{"compound": "BH₂ on acac-precovered Ru(0001) (2.5 acac/nm²)", "system": "1.59 nm² cell, acac: acetylacetonate", "method": "rev-vdW-DF2", "minimum adsorbate–surface B–Ru distance [angstrom]": 2.12, "minimum adsorbate–surface H–Ru distance [angstrom]": 1.71, "longest boron-hydrogen bond length in the adsorbate [angstrom]": 1.39}